Computed values

InCuFe2S4 (I-42m), +1.5% biaxial strain in the (001) plane, other dimensions held / PBEsol / calculated bandgap 0.00 eV
PdIn2F5 (P4/mmm), +2% biaxial strain in the (001) plane / PBEsol+DMFT / calculated bandgap 0.00 eV